Simulation summary

compound  symmetry  case  functional  remark  work function [eV]
TbTaO4  C2/c  (010) surface, 5.5 Å film  PBEsol  -  5.40
CuCo8  #139  (001) surface plane, 5.2 Å film  HSE06  doubtful: the k-mesh, or the interpolation on it, may be too coarse  4.21
AlB2P2As  -  (100) film, about 9 Å thick (on the ordered crystal's own axes), with Sb for the outermost As  LDA  -  4.95
Ni3PtCo3  #176  (0001) surface plane, 4.1 Å film  r²SCAN+rVV10  -  5.06